DFT results

At the r2SCAN level, Cl substituting for Se (next to 6 Sn) in SrSn2Se3 (P-3m1) (1 in 12) shows a lattice constant a of 4.398 Å, a lattice constant c of 10.41 Å, a mean distance from the doped site to its 6 nearest neighbours of 3.106 Å and a change in volume per atom of 0.720 %.
According to r2SCAN, Pt-site Al (next to 3 Mg and 6 Sn) in MgPtSn (P-62m) (1 out of 9) has a density of states within about 0.4 eV of the Fermi level of 0.322 states/eV per atom.
According to r2SCAN, the AuNiSn2(010) surface (Pmmn) (9.0 Å thick film) has a work function of 4.56 eV.
At the HISS level, an isolated sheet of ordered In0.5Ga0.5Se0.5Te0.5 (P3m1) (3-layer) shows a calculated smallest direct gap of 0.965 eV.
According to WC, the (001) surface of epsilon-FeSi (P213) (8.8 Å film) has a largest spin moment on one atom of 1.964 μB.
At the r2SCAN level, Si-site Al (site 4 of 4) in C3HfSi2 (P3m1) (with 25% aluminum) (remark: doubtful) shows a calculated widest gap near the Fermi level of 0.551 eV.
At the HSE06 level, a neutral As monovacancy (site 3 of 4) in AlAs2Ga2P (P3m1) (supercell of 48 atoms) shows a calculated widest gap near the Fermi level of 0.346 eV and a calculated gap between filled and empty levels of 0.000 eV.
According to r2SCAN, the LiRuSiTa(110) surface (F-43m) (10.6 Å thick film) has a work function of 3.58 eV.